Simulation summary

crystal  symmetry  system  theory  remark  result
TiPt2Zn  Pmmn  -  DFT-r2SCAN  -  K_0 209 GPa
K2HfGe2O7  C2/c  -  DFT-r2SCAN  -  energy above the convex hull 0.0 meV atom⁻¹; E_coh 5.42 eV atom⁻¹; ρ 4.96 g/cm3; formation energy E_f calculated with spin–orbit coupling (SOC) -2.445 eV atom⁻¹
tetragonal Al4Au3La2Ni  P-4m2  -  DFT-r2SCAN  -  K_0 104 GPa
monoclinic CeInNa2Se4  P2/m  -  r2SCAN+rVV10  -  d_NN(In–Se) 2.81 Å; d_NN(Ce–Se) 2.93 Å; d_NN(Na–Se) 2.95 Å
tetragonal Ge4La2Pd3Sn  P-4m2  -  DFT-r2SCAN  -  ε_2 at 3 eV excluding the intraband (Drude) term 13; ε_2 at 5 eV excluding the intraband (Drude) term 8.3
rhombohedral Pd4Sc3Zn  R-3m  -  DFT-r2SCAN  -  CIE L* 70; colour parameter a* 3; CIELAB b* 17; CIELAB chroma C* 18
monoclinic CoIrNi2Rh  P2_1/m  -  DFT-r2SCAN  -  plasma frequency ω_p 3.79 eV; RMS Fermi velocity 2.51 ×10⁵ m/s; resistivity–mean free path product (ρλ) 10.2 ×10⁻¹⁶ Ω m²; minimum plasma frequency 3.50 eV; largest principal plasma frequency 3.93 eV; ρλ along the most favorable axis 9.34 ×10⁻¹⁶ Ω m²
tetragonal GaHf2Pd  P4/mmm  -  DFT-r2SCAN  -  formation energy -0.5 eV atom⁻¹
monoclinic Ir4Ni3Ru2  C2/m  Mössbauer hyperfine parameters of 99Ru  DFT-r2SCAN  -  isomeric shift of ruthenium referred to Ru metal -0.12 mm/s; signed quadrupole coupling constant (QCC) of Ru 0.21 mm/s; EFG tensor eigenvalue V_zz for Ru 2.66 ×10²¹ V/m²; ruthenium electric field gradient (EFG) asymmetry parameter 0.92
hexagonal Al5BiSr5  P-6m2  -  DFT-r2SCAN  metallic, and in good metals electrons carry most of the heat  B/G ratio 1.55; longitudinal sound velocity 4.12 km/s; sound velocity v_T (shear mode) 2.43 km/s; Debye velocity 2.69 km/s; Θ_D 260 K; minimum lattice thermal conductivity 0.53 W/(m·K)
Ag2MnGeTe4  I-42m  -  r2SCAN+rVV10  -  unsigned on-site spin magnetic moment (Mn, w/ SOC) 4.35 μB
orthorhombic Al2BaMgSi  Imm2  -  DFT-r2SCAN  -  elastic constant C11 87.6 GPa; elastic constant C12 25.4 GPa; elastic constant C13 32.1 GPa; elastic constant C22 109 GPa; elastic constant C23 36.3 GPa; elastic constant C33 96.9 GPa